Calculated properties

PET-OMat-S (machine-learned potential) gives CoPt₂Ni₉ intermetallic [P3̄m1, #164] (under biaxial strain of +1% in the (0001) plane) an atomic volume of 11.9 Å³/atom.
r2SCAN meta-GGA gives In₃Ga₄Sb₃As₄ [R3m, #160] (P = 1.5 GPa) a lattice parameter along the a axis of 4.247 Å, a unit-cell parameter c of 73.11 Å, a density ρ of 5.620 g/cm3, a nearest-neighbor distance averaged over all atoms of 2.548 Å, a shortest In–X distance (X in the first shell) of 2.608 Å and a maximum first-shell bond length around indium of 2.816 Å.
SevenNet-0 (machine-learned potential) predicts that Fe₃GeO₄ [I4̄2m, #121] (remark: not the ground state) has an atomic volume of 13.3 Å³/atom.
rev-vdW-DF2 gives Sb₄Se₃ [R3̄m, #166] (under biaxial strain of -1.5% in the (0001) plane) an energy difference ΔE with respect to the unstrained lattice of 3.129 meV atom⁻¹ and a mean in-plane stress σ_∥ (positive = tensile) of -1.173 GPa.
r2SCAN meta-GGA gives Ti₃SiO [Cmcm, #63] an E_f of -1.61 eV per atom.
HSE06+BSE predicts that CaTeF₆ [C2/m, #12] has a lowest direct exciton binding energy of 1.753 eV, an energy of the lowest optically active exciton of 4.010 eV, a strong-absorption edge at α = 10 × 10⁴ cm⁻¹ of 3.844 eV, a reflectance at 589 nm of 5.950 % and an index of refraction at 589 nm of 1.645.
r2SCAN meta-GGA gives NaHSe [P21/m] an arithmetic mean of the Voigt and Reuss shear moduli of 9.25 GPa, a Hill-averaged Young's modulus of 24.03 GPa, a Poisson's ratio ν_H in the Hill approximation of 0.299, an aggregate compressional wave velocity V_P of 3.306 km s⁻¹ and a transverse sound velocity v_t of the polycrystalline aggregate of 1.771 km s⁻¹.
HSE06 hybrid DFT gives the calcium gold phosphide CaAuP [I4̄m2, #119] (remark: without LO-TO splitting) a top zone-centre optical mode of 380 cm-1.
GGA-PBEsol gives Fe₃PtNi₄ intermetallic [Pmmm, #47] (uniaxially strained by +1% along [100]) a magnetization M of 1.37 μ_B/atom.
optPBE-vdW predicts that Ti3SiB [Cmcm] has a N(E) within ~0.2 eV of E_F of 0.755 states/eV per atom.
HSEsol predicts that LuVPO [Pmma, #51] (under biaxial strain of +2% in the (100) plane) has a magnetization M of 0.00 μ_B/atom.
RPA@r²SCAN predicts that ZrAgZn2 [Fm-3m] has an E_f of -0.17 eV per atom.